At the r2SCAN+rVV10 level, Mg/Hf co-substituted wurtzite AlN with cation-site fractions of 12.5% Mg and 12.5% Hf (stress-free, one quasi-random Al36Mg6Hf6N48 cell) (remark: this method missed its lab check) shows a basal-plane high-frequency permittivity ε∞,11, 3 ∥ c of 4.62 and an out-of-plane optical dielectric constant (parallel to c) of 4.90.
According to r2SCAN+rVV10, wurtzite Al0.75Sc0.25N with Zr on 6.25% of the cation sites and compensating vacancies on 2.08% of the cation sites ((0001) film at +3% biaxial strain, one quasi-random Al32Sc12Zr3N48 cell) (remark: this method missed its lab check) has a basal-plane high-frequency permittivity ε∞,11, 3 ∥ c of 5.11 and an out-of-plane optical dielectric constant (parallel to c) of 5.48.
At the r2SCAN+rVV10 level, wurtzite AlN with Ca on 33.3% of the cation sites and V on 16.7% of the cation sites (stress-free, one quasi-random Al24Ca16V8N48 cell) (remark: this method missed its lab check) shows a basal-plane high-frequency permittivity ε∞,11, 3 ∥ c of 5.86 and an out-of-plane optical dielectric constant (parallel to c) of 5.97.
At the DFT-HSE06 level, In-doped wurtzite Al₀.₈₃Sc₀.₁₇N with In on 4.17% of cation sites (stress-free, one quasi-random Al38Sc8In2N48 cell) (remark: the same calculation in r2SCAN+rVV10 missed its lab check) shows a basal-plane high-frequency permittivity ε∞,11, 3 ∥ c of 4.53 and an out-of-plane optical dielectric constant (parallel to c) of 4.72.